DFT results

## In5Te4Br (space group I4/mmm)
r²SCAN results
formation energy from the elements: -0.43 eV/atom

## Li$_2$La$_2$Se$_3$ (space group No. 166)
r2SCAN+rVV10 results
formation energy from the elements: -1.89 eV/atom

## Au$_4$Be$_3$ (space group No. 229)
GGA-PBEsol results
formation energy from the elements: -0.15 eV/atom

## InAlO3 (space group C2/m)
r²SCAN results
formation energy from the elements: -2.54 eV/atom